First-principles data

Q: What does r²SCAN with independent particles and HSE06's gap give for CdI2-type silicon disulfide (gap: HSE06, wavelength: 589, thickness: 500)?
A: The variation of the optical absorption onset with polarisation is 0.10 eV, the optical absorption coefficient α at 589 nm is 0.00 per μm, the maximum theoretical power conversion efficiency (PCE) of a solar absorber layer 500 nm thick is 2.4 % and the IPA optical dielectric constant is 6.86.

Task: estimate the r²SCAN with independent particles and G0W0's gap result for Chevrel-phase Mo6S8Th (gap: G0W0, wavelength: 589, thickness: 100).
Answer: variation of the optical absorption onset with polarisation 0.00 eV, optical absorption coefficient α at 589 nm 37.79 per μm, maximum theoretical power conversion efficiency (PCE) of a solar absorber layer 100 nm thick 24.8 % and IPA optical dielectric constant 16.21

Task: estimate the r²SCAN+rVV10 with independent particles and HSE06's gap result for Cd6Cs6Te11 in P1, No. 1 (gap: HSE06, wavelength: 589, thickness: 500).
Answer: variation of the optical absorption onset with polarisation 1.37 eV, optical absorption coefficient α at 589 nm 1.89 per μm, maximum theoretical power conversion efficiency (PCE) of a solar absorber layer 500 nm thick 22.2 % and IPA optical dielectric constant 5.76

Task: estimate the r²SCAN+rVV10 with independent particles and G0W0's gap result for As4GaNa in Pnma, No. 62 (gap: G0W0, wavelength: 589, thickness: 30).
Answer: variation of the optical absorption onset with polarisation 0.53 eV, optical absorption coefficient α at 589 nm 5.65 per μm, maximum theoretical power conversion efficiency (PCE) of a solar absorber layer 30 nm thick 8.4 % and IPA optical dielectric constant 10.57

Q: What does r²SCAN+U with independent particles and r²SCAN+U's gap give for Fe2MnO6Ti in R3, No. 146?
A: The variation of the optical absorption onset with polarisation is 0.00 eV, the IPA optical dielectric constant is 7.03, the optical absorption coefficient α at 589 nm is 21.08 per μm and the maximum theoretical power conversion efficiency (PCE) of a solar absorber layer 30 nm thick is 17.4 %.

Task: estimate the r²SCAN with independent particles and HSE06's gap result for S14Se10Te6W15 in Cm, No. 8.
Answer: variation of the optical absorption onset with polarisation 0.38 eV, IPA optical dielectric constant 12.57, maximum theoretical power conversion efficiency (PCE) of a solar absorber layer 500 nm thick 7.5 % and optical absorption coefficient α at 589 nm 0.96 per μm